Computed values

r2SCAN gives NaLiCa<sub>6</sub>N<sub>2</sub> (P-6m2) a near-Fermi-level density of states (DOS, window half-width ≈ 0.4 eV) of 0.495 states/eV per atom.
PBE gives a neutral missing nickel atom in Fe<sub>2</sub>Co<sub>2</sub>PtNi (P4mm) (cell size N<sub>atoms</sub> = 24) a near-Fermi-level density of states (DOS, window half-width ≈ 0.4 eV) of 0.844 states/eV per atom, a spin polarization P close to the Fermi level of -53.55 %, a total magnetization of the cell of 39.78 μB and a maximum local spin moment of 2.872 μB.